DFT results

At the r2SCAN meta-GGA level, MoTeS4 (P2/m) shows a calculated VBM–CBM gap of 0.00 eV.